{"compound": "WSTe", "space_group": "P63mc", "system": "sheet, 1 layer", "method": "PBE+D3(BJ)", "cleavage energy Ecl [J/m2]": 0.7}
{"compound": "2H-LaBr2", "space_group": "P63/mmc, No. 194", "system": "2D slab, layer count 2", "method": "PBE+D3(BJ)", "cleavage energy Ecl [J/m2]": 0.3}